DFT results

Q: What does r2SCAN+D3(BJ) give for the V_Ge^0 defect in NaKGeO3 in Pna2_1, orthorhombic (48-atom simulation cell)?
A: The total magnetization of the cell is 2 μB and the largest on-site spin moment is 0.714 μB.

Q: What does mTASK give for the Cr_Mn defect in MnRb3H5 in I4/mcm, tetragonal (substituted fraction x = 1/4) (remark: not the ground state)?
A: The total magnetization of the cell is 19 μB and the largest on-site spin moment is 4.551 μB.

Q: What does MGGAC give for the Bi_Se defect (site 2 of 3) in SrPSe3 in P2_1/c, monoclinic (substituted fraction x = 1/24)?
A: The total magnetization of the cell is 1.005 μB and the largest on-site spin moment is 0.362 μB.

Q: What does r2SCAN meta-GGA give for the N_i^0 defect in GaMnVC in P-3m1, trigonal (32-atom simulation cell) (remark: doubtful)?
A: The total magnetization of the cell is 19.25 μB.